GGA-PBE gives As substituting for Si in C54 TiSi2 in Fddd (under +2.4% of biaxial strain in the (001) plane, 1 in 24) a unit-cell parameter a of 4.919 angstrom, a b lattice parameter of 8.463 angstrom, a lattice constant c of 8.515 angstrom, an average of the 10 shortest interatomic distances from the doping site of 2.752 angstrom and a relative variation of the volume per atom of 0.050 %.
r²SCAN gives TiSi in Cmmm a unit-cell parameter a of 3.630 angstrom, a b lattice parameter of 4.178 angstrom and a lattice constant c of 3.805 angstrom.
GGA-PBE predicts that Ga substituting for Sn in PbSnSSe in R3m (1 in 7) has a unit-cell parameter a of 4.253 angstrom, a lattice constant c of 20.86 angstrom, an average of the 6 shortest interatomic distances from the doping site of 3.011 angstrom and a relative variation of the volume per atom of -2.730 %.
PBE+D3(BJ) gives phosphorus at the tellurium position (next to 3 Sb) in BiSb3S3Te3 in R3m (16.7% P doping) a unit-cell parameter a of 4.057 angstrom, a lattice constant c of 56.19 angstrom, an average of the 3 shortest interatomic distances from the doping site of 2.676 angstrom and a relative variation of the volume per atom of -4.040 %.